First-principles data

| Crystal | Case | Method | Remark | Result |
|---|---|---|---|---|
| an isolated pair of neutral Na and Re atoms | lowest electronic state found, relative to the separate atoms | scalar-relativistic Hartree-Fock | not checked against measurements; lacks spin-orbit coupling, which matters here | E_int at R = 2.6 Å 0.710 eV |
| an isolated pair of neutral Cr and Mo atoms | lowest electronic state found, relative to the separate atoms | scalar-relativistic LDA | not checked against measurements | E_int at R = 0.25 Å 10297.0 eV; E_int at R = 0.3 Å 6800.6 eV; E_int at R = 0.35 Å 4528.7 eV; E_int at R = 0.4 Å 3148.1 eV; E_int at R = 0.45 Å 2258.7 eV; E_int at R = 0.5 Å 1652.4 eV |